formula & system & method & remark & result \\
\hline
clean copper (111) surface & reaction [C4H9S]* + Si(OH)(OtBu)3 → OH* + [C4H9S]Si(OtBu)3 (Si(OH)(OtBu)3 = tris(tert-butoxy)(hydroxy)silane) at a full inhibitor layer of butanethiol (bound by BuSH → C4H9S* + ½ H2; 6.1 per nm²), less one molecule per cell,, surface cell area 1.48 nm², p = 10 Pa & transition-state theory on r2SCAN+rVV10 & not checked against measurements; a surface atom is drawn up, over an unknown barrier; an inhibitor lifts off the surface, over an unknown barrier; from a constrained structure, not a true saddle; the final products' energy is unknown; with estimated vibrations & log10 of the net rate per site in s⁻¹ at 150 °C, for this reaction in the absence of competing ones -42.3; log10 of the net rate per site in s⁻¹ at 250 °C, for this reaction in the absence of competing ones -34.6; log10 of the net rate per site in s⁻¹ at 350 °C, for this reaction in the absence of competing ones -29.3 \\
bare W(110) & reaction Hf(OiPr)4 → Hf(OiPr)3* + OiPr* (Hf(OiPr)4 = tetraisopropoxohafnium) at a full inhibitor layer of aniline (bound by aniline → C6H6N* + ½ H2; 2.7 per nm²), less one molecule per cell,, 1.48 nm² cell & rev-vdW-DF2//r2SCAN+rVV10 & not checked against measurements; a lower path may exist; an unconfirmed saddle & transition-state energy relative to the separated reactants -0.88 eV; energy barrier with respect to the adsorbed state 0.10 eV; TS energy on the inhibited surface relative to that on the uninhibited surface, each at its best site 2.02 eV \\
α-cristobalite SiO2(101) with 4.9 NH2 per nm² & reaction N-H* + Ru(tmm)(CO)3 → N-Ru(CO)3(tmm·H)* (Ru(tmm)(CO)3 = tricarbonyl(trimethylenemethane)ruthenium), 1.63 nm² cell, gas at 10 Pa & transition-state theory on ωB97M-V//r2SCAN+rVV10 & r2SCAN+rVV10 missed its lab check on sticking probabilities; a lower path may exist; the product can fall back, so it assumes a further step that takes 1 s; the slab has a lower form; the surface is metastable, as it has a lower form; with estimated vibrations & log10 of the net rate per site in s⁻¹ at 150 °C, for this reaction in the absence of competing ones -10.4; log10 of the net rate per site in s⁻¹ at 250 °C, for this reaction in the absence of competing ones -10.9; log10 of the net rate per site in s⁻¹ at 350 °C, for this reaction in the absence of competing ones -11.3; log10 of the net rate per site in s⁻¹ at 450 °C, for this reaction in the absence of competing ones -11.6 \\
clean ruthenium (0001) surface & bis(cyclopentadienyl)cobalt adsorbed on a full inhibitor layer of aniline (bound by aniline → C6H6N* + ½ H2; 1.9 per nm²), surface cell area 1.57 nm² & r2SCAN+rVV10 & - & shortest distance from the molecule's H to the surface's Ru 2.77 angstrom; precursor Co height above the top non-hydrogen atom of the undisturbed layer 2.7 angstrom; sum of the Bader net atomic charges over the adsorbed molecule 0.24 e \\
β-Si3N4(0001) with 6.0 OH and 6.0 NH per nm², carrying the product of O-H* + Mo(MeCp)(CO)2(NO) → O-Mo(CO)2(NO)* + MeCpH & reaction Mo(CO)2(NO)* + H2 → Mo(CO)(NO)(H2)* + CO, surface cell area 1.50 nm², p = 10 Pa & transition-state theory on r2SCAN+rVV10 & not checked against measurements; a higher saddle may lie on the way; the precursor's own reaction is doubtful; the saddle may be that of another motion; the slab has a lower form & Arrhenius activation energy referenced to the adsorbed state at 250 °C 1.34 eV; log10 of the first-order pre-exponential factor for reaction of the adsorbed species in s⁻¹ at 250 °C 14.2; log10[k(250 °C)/s⁻¹] for the adsorbed precursor state reacting 1.3; log10 of the rate constant of the reverse reaction in s⁻¹ at 250 °C 12.3; log10 of the reactive uptake coefficient at 250 °C -12.6 \\
amorphous HfO2 with 6.7 OH per nm² & reaction O-H* + Hf(NEtMe)4 → O-Hf(NEtMe)3* + HNEtMe (Hf(NEtMe)4 = tetrakis(ethylmethylamido)hafnium) at a full inhibitor layer of (dimethylamino)trimethylsilane (bound by SiMe3(NMe2) + H* → SiC3H9* + C2H7N; 2.5 per nm²), 1.19 nm² cell, gas at 10 Pa & transition-state theory on HSE06-D3(BJ)//r2SCAN+rVV10 & not checked against measurements; a surface atom is drawn up, over an unknown barrier; one patch of a glass that a learned potential made; other bonds change too; with estimated vibrations & log10 of the rate coefficient for desorption of the gaseous product in s⁻¹ at 250 °C 11.4 \\
clean TiN(100) & reaction MoO2Cl2 → MoO2Cl* + Cl* at a full inhibitor layer of iodoethane (bound by EtI → C2H5* + I*; 1.7 per nm²), surface cell area 1.78 nm², p = 10 Pa & transition-state theory on r2SCAN+rVV10 & not checked against measurements; with estimated vibrations & Arrhenius activation energy referenced to the adsorbed state at 400 °C 0.49 eV; log10 of the first-order pre-exponential factor for reaction of the adsorbed species in s⁻¹ at 400 °C 13.2; log10[k(400 °C)/s⁻¹] for the adsorbed precursor state reacting 9.6; log10 of the rate constant of the reverse reaction in s⁻¹ at 400 °C 10.1; log10 of the forward turnover frequency in s⁻¹ at 400 °C, neglecting the reverse reaction 4.2 \\
a-Al₂O₃/O-Mo(PhEt)(PhEt·H)* with 7.2 OH nm⁻², formed via O-H* + Mo(PhEt)2 → O-Mo(PhEt)(PhEt·H)* & reaction Mo(PhEt)(PhEt·H)* + H2 → MoH(PhEt)* + PhEt·H2, surface cell area 2.22 nm² & rev-vdW-DF2//r2SCAN+rVV10 & not checked against measurements; a lower path may exist; a spin crossing wasn't calculated; a structure isn't fully relaxed; an unconfirmed saddle; its electronic state is in doubt; one patch of a glass that a learned potential made; the saddle may be that of another motion; the slab has a lower form & energy barrier with respect to the adsorbed state 1.36 eV; transition-state energy relative to the separated reactants 1.30 eV \\